With r2SCAN, we obtain for In2Ni9Sm in P4/mbm a mean Bader basin volume V_Bader of Sm of 17.1 Å^3, a mean Bader basin volume V_Bader of Ni of 12.5 Å^3 and a mean Bader basin volume V_Bader of In of 16.2 Å^3.
With r2SCAN, we obtain for AgLa4 in I4/mmm a mean Bader basin volume V_Bader of La of 34.9 Å^3 and a mean Bader basin volume V_Bader of Ag of 32.2 Å^3.
With r²SCAN+U, we obtain for Ruddlesden-Popper Mn2Sr3O7 a mean Bader basin volume V_Bader of Sr of 15.4 Å^3, a mean Bader basin volume V_Bader of Mn of 6.5 Å^3 and a mean Bader basin volume V_Bader of O of 12.2 Å^3.
With r²SCAN+rVV10, we obtain for Ta2SrS6 in C2/m a mean Bader basin volume V_Bader of Sr of 19.6 Å^3, a mean Bader basin volume V_Bader of Ta of 12.5 Å^3 and a mean Bader basin volume V_Bader of S of 30.5 Å^3.
Calculations on Pd3NiP2 in Ibam with r2SCAN yield a mean Bader basin volume V_Bader of Ni of 9.8 Å^3, a mean Bader basin volume V_Bader of Pd of 15.7 Å^3 and a mean Bader basin volume V_Bader of P of 13.7 Å^3.
With r²SCAN+U, we obtain for ZrCrSr2O6 in I4/m a mean Bader basin volume V_Bader of Sr of 15.8 Å^3, a mean Bader basin volume V_Bader of Cr of 6.7 Å^3, a mean Bader basin volume V_Bader of Zr of 9.7 Å^3 and a mean Bader basin volume V_Bader of O of 12.8 Å^3.
With r2SCAN, we obtain for Mg2K4Cs2O5 in C2/m a mean Bader basin volume V_Bader of Cs of 36.9 Å^3, a mean Bader basin volume V_Bader of K of 20.5 Å^3, a mean Bader basin volume V_Bader of Mg of 6.4 Å^3 and a mean Bader basin volume V_Bader of O of 22.5 Å^3.
Calculations on LiEu4Ti3O12 in P-1 with r2SCAN yield a mean Bader basin volume V_Bader of Li of 2.8 Å^3, a mean Bader basin volume V_Bader of Eu of 15.0 Å^3, a mean Bader basin volume V_Bader of Ti of 6.7 Å^3 and a mean Bader basin volume V_Bader of O of 12.5 Å^3.
Calculations on beta-BBO (BaB2O4) with r2SCAN yield a mean Bader basin volume V_Bader of Ba of 25.5 Å^3, a mean Bader basin volume V_Bader of B of 1.6 Å^3 and a mean Bader basin volume V_Bader of O of 17.0 Å^3.
With r²SCAN+rVV10, we obtain for C16H16N2O4S in P2_1 a mean Bader basin volume V_Bader of C of 10.6 Å^3, a mean Bader basin volume V_Bader of H of 6.4 Å^3, a mean Bader basin volume V_Bader of O of 17.2 Å^3, a mean Bader basin volume V_Bader of N of 9.3 Å^3 and a mean Bader basin volume V_Bader of S of 5.5 Å^3.
Calculations on C15H12AgF3N4O3S in P-1 with r²SCAN+rVV10 yield a mean Bader basin volume V_Bader of Ag of 21.5 Å^3, a mean Bader basin volume V_Bader of C of 10.3 Å^3, a mean Bader basin volume V_Bader of O of 18.2 Å^3, a mean Bader basin volume V_Bader of N of 17.0 Å^3, a mean Bader basin volume V_Bader of H of 5.3 Å^3 and a mean Bader basin volume V_Bader of S of 4.8 Å^3.
Calculations on Ni5LaSi3 in Cmcm with r2SCAN yield a mean Bader basin volume V_Bader of La of 20.6 Å^3, a mean Bader basin volume V_Bader of Ni of 12.9 Å^3 and a mean Bader basin volume V_Bader of Si of 13.4 Å^3.